Within r²SCAN, FeMn₄Ge (Cm, no. 8) is found to have a rigidity modulus of 41 GPa and a modulus of elasticity of 105 GPa.
Mo24Si7P (Im-3) (element: P) was studied in r²SCAN, harmonic, where its lowest optical phonon frequency ω_opt(Γ) in r2SCAN (< 0 if imaginary) equals 133 cm-1, its r2SCAN frequency of the highest-lying Γ phonon before the LO-TO correction equals 351 cm-1, its ω_min at cell-doubling q-points (r2SCAN, negative if imaginary) equals 84 cm-1, its r2SCAN imaginary soft-mode frequency (most negative value, 0 if none) equals 0 cm-1, its maximum phonon wavenumber at the r2SCAN level equals 355 cm-1 and its mode-averaged phonon frequency ω_avg from the r2SCAN meta-GGA equals 227 cm-1.